CdTe (F-43m), in biaxial tension in (100), equal strains in the plane, free along its normal by GGA-PBEsol (remark: past the first instability in r2SCAN) → average in-plane true stress at 20% biaxial strain 5.60 GPa, average in-plane true stress at 21% biaxial strain 5.54 GPa, average in-plane true stress at 22% biaxial strain -1.91 GPa